First-principles data

## Be1 Cl3 Tl1 (space group C2/m, No. 12), (110) facet, 13.6 Å film
HSE06 results
calculated lowest direct band-gap energy E_dir: 5.493 eV

## Cu1 Rh4 Zr5 (space group P4/mmm, No. 123), (110) facet, 9.3 Å film
r2SCAN+SOC results
work function: 3.82 eV

## Al2 Ga2 Mn3 (space group C2/m, No. 12), (100) facet, 8.1 Å film
r²SCAN results
net spin moment: 1.33 μ_B/atom

## Co5 La1 P3 (space group Cmcm, No. 63), point defect Cl_P (6-fold site), 1 in 12
r2SCAN+SOC results
D(E) averaged from about 0.4 eV below to about 0.4 eV above EF: 0.654 states/eV per atom

## La2PdAu3Ge4 (space group P4mm), Ag substituting for Au (5-fold site), 1 in 12
PBEsol results
energy of substitution: 0.68 eV

## Hf6Zr2N (space group Fm-3m)
r²SCAN results
cell length a: 9.009 Å
ρ_calc: 11.51 g cm⁻³
average nearest-neighbor distance ⟨dNN⟩: 2.461 Å
minimum nearest-neighbour distance: 2.254 Å

## Ba2As (space group Fm-3m), neutral Ba-on-As antisite, 24-atom cell
HISS results
D(E) averaged from about 0.4 eV below to about 0.4 eV above EF: 0.506 states/eV per atom

## Nb1 Pd3 Zr4, (110) film, about 7 Å thick, with Ni for the outermost Pd
r²SCAN results
D(E) averaged from about 0.2 eV below to about 0.2 eV above EF: 1.360 states/eV per atom

## As2 Pd1 Y2 (space group P6_3mc, No. 186), (11-20) facet, 8.5 Å film
PBEsol results
valence band maximum below the vacuum level: 3.84 eV

## Ag4 Au3 (space group Immm, No. 71), (010) facet, 6.1 Å film
MACE-MPA-0 (machine-learned potential) results
surface energy: 0.82 J/m2

## C1 La5 Pb3 (space group P6_3/mcm, No. 193), point defect P_C, 1 in 4
HSE06 results
energy of substitution: -3.53 eV

## Ti4Ta3CrN6 (space group C2/m)
PBEsol results
D(E) averaged from about 0.4 eV below to about 0.4 eV above EF: 0.487 states/eV per atom
enthalpy of mixing ΔH_mix from the I4/mmm end members Ti2Cr2N3 and Ti2Ta2N3: 8.809 meV/atom

## MnCoPt2Ni2 (space group P2/m), (001) surface, 12.7 Å film
BEEF-vdW results
net spin moment: 1.25 μ_B/atom

## RuB (space group P-6m2), Mg substituting for Ru, 1 in 18
MS-PBEl results
remark: doubtful: it includes the strain energy of another functional's geometry
energy of substitution: 2.66 eV

## SrCdAsI (space group R-3m), sheet, 2 layers
HSE06+D3 results
average nearest-neighbor distance ⟨dNN⟩: 2.981 Å
separation of the outermost nuclei along the surface normal: 26.12 Å
average spacing between adjacent layers: 14.89 Å

## Co2 Y1 Zr1 (space group P4/mmm, No. 123), point defect W_Zr, 1 in 8
r²SCAN results
energy of substitution: 1.40 eV

## Ni1 Ti1 (space group Pnma, No. 62), (010) facet, 6.1 Å film
LDA results
D(E) averaged from about 0.2 eV below to about 0.2 eV above EF: 1.327 states/eV per atom

## In1 Mg2 Na1 Se4 (space group I-42m, No. 121), (100) facet, 15.6 Å film
HSE06 results
calculated lowest direct band-gap energy E_dir: 2.106 eV

## Ca1 Cl3 K1 (space group Cmcm, No. 63), point defect Sr_Ca, 1 in 6
r2SCAN+D3(BJ) results
remark: doubtful: it includes the strain energy of another functional's geometry
energy of substitution: -0.05 eV

## Al5 Co2 Ir2 Pt1 (space group C2/m, No. 12)
BLYP results
D(E) averaged from about 0.4 eV below to about 0.4 eV above EF: 0.373 states/eV per atom

## Au6 Ba2 Mg1 Si1 (space group R-3m, No. 166), (11-20) facet, 10.1 Å film
LDA results
work function: 4.03 eV

## MnAl12 (space group Im-3), In substituting for Al, 1 in 24
r2SCAN+SOC results
D(E) averaged from about 0.4 eV below to about 0.4 eV above EF: 0.289 states/eV per atom

## B6 Hf1 V2 (space group P-31m, No. 162), point defect C_B, 1 in 18
TM results
remark: doubtful: it includes the strain energy of another functional's geometry
energy of substitution: 1.89 eV

## 6H-SiC (space group P6_3mc, No. 186), point defect O_C (site 3 of 3), 1 in 24
AM05 results
remark: doubtful: it includes the strain energy of another functional's geometry
energy of substitution: -0.60 eV